Simulation summary

Fe2CoNi9 in P4/mmm was studied in r²SCAN, where its atomic volume equals 10.8 A^3/atom.